amorphous Si61P25Al14 oxide | r2SCAN+rVV10 (remark: a learned potential made the glass; the cells have voids) | average Born effective charge of Al: 2.72 e | average Born effective charge of O: -1.56 e | average Born effective charge of P: 3.45 e | average Born effective charge of Si: 3.24 e
Ti<sub>33.33</sub>O<sub>66.67</sub> glass (at.%), point defect Au<sub>Ti</sub>, site-averaged | HSE06 (remark: this method failed its lab check; a learned potential made the glass) | (0/1−) level relative to the valence band maximum: 1.13 eV | (0/1−) level's depth below the conduction band minimum: 3.11 eV | (1−/2−) level relative to the valence band maximum: 2.88 eV | (1−/2−) level's depth below the conduction band minimum: 1.36 eV | (2−/3−) level relative to the valence band maximum: 2.43 eV | (2−/3−) level's depth below the conduction band minimum: 1.81 eV
amorphous Zr38La29Hf19Nb14 oxide | r2SCAN+rVV10 (remark: a learned potential made the glass) | mass density: 6.41 g/cm3
50SnO<sub>2</sub>·23.3ZnO·11.1Ga<sub>2</sub>O<sub>3</sub>·15.6ZrO<sub>2</sub> glass | r2SCAN+rVV10 (remark: a learned potential made the glass) | mass density: 6.080 g/cm3 | elastic modulus (E): 131.341 GPa | mean cation coordination number: 5.467 | mean nearest-neighbour bond distance: 2.040 angstrom | ΔE<sub>f</sub>: -2.061 eV per atom